According to ωB97M-V (PySCF), H₃Si–OCF₃ has a Si-O bond energy of 5.344 eV.